Simulation summary

Compound	System	Method	Remark	Transition-state energy relative to the adsorbed reactant [eV]
reaction MoH2(EtCp)2* → MoH2(cyclo[C(CHCH3)CHCHCHCH])(EtCp)* + H* on Mo(110) precovered with 9.1 O per nm²	1.75 nm² of surface per periodic cell	RPBE//rev-vdW-DF2	an adsorbate's ring lies on the surface, and has nearly left its metal	0.65